First-principles data

At the DFT (PBE) level, NbMn2Al(110) surface [#225] (6.4 Å slab) shows a WF of 4.63 eV.

According to DFT (PBEsol), Ga2BAs3(11-20) surface [#156] (3.9 Å slab) (remark: doubtful: it includes the strain energy of another functional's geometry) has a surface energy of 0.46 J m⁻².

According to DFT (PBEsol), the (11-20) surface of In2GaSb3 [P3m1] (6.8 Å film) has a surface energy of 0.48 J m⁻².

At the DFT-LDA level, RbKRe4As4 [#12] shows a V/N of 21.3 Å³ per atom.

At the r2SCAN+rVV10 level, the (110) surface of BSb [F-43m] (3.7 Å film) (remark: doubtful: it includes the strain energy of another functional's geometry) shows a surface energy of 1.13 J m⁻².

According to rev-vdW-DF2, an isolated sheet of ZrSSe [#156] (1 ML) has a mean NN distance of 2.607 Å, an out-of-plane distance between the outermost atoms of 3.036 Å and a unit-cell edge length a of 3.717 Å.

At the rev-vdW-DF2 level, Sb substituting for Mo in NbMoS2Se2 [P-6m2] (1 in 4) shows a substitution energy of 4.34 eV.

According to DFT (PBEsol), Fe3NiP2(100) surface [#31] (3.5 Å slab) has a magnetic moment of 1.05 Bohr magnetons per atom.

At the PET-MAD-S 1.6 (machine-learned potential) level, HfSiC2(11-20) surface [#160] (6.6 Å slab) shows a surface energy of 1.69 J m⁻².

According to DFT (PBE), W2MoSi6 [#21] has a unit-cell edge length a of 4.613 Å, a unit cell dimension b of 7.998 Å, a c of 6.633 Å, a crystallographic density Dx of 8.579 g/cc, a mean NN distance of 2.573 Å and an average distance between Si and its 10 nearest neighbours of 2.630 Å.

At the WC level, an isolated sheet of alpha-PbO [#129] (1 ML) (remark: doubtful: it includes the strain energy of another functional's geometry) shows a ΔEf of -1.06 eV/atom.

At the vdW-DF-cx level, an isolated sheet of TiMoTe4 [#31] (1 ML) shows a mean density of states in a window of roughly ±0.2 eV centred on EF of 0.788 states/eV per atom.